ordered Cs₀.₅Li₀.₅Cl in P4/nmm; DD-r2SCANH with spin-orbit coupling; bandgap difference (lowest direct − fundamental, DD-r2SCANH): 0.19 eV
Zn₃Al₂Te₆ in R3; r2SCAN+rVV10; magnetic moment: 0.0 μB/atom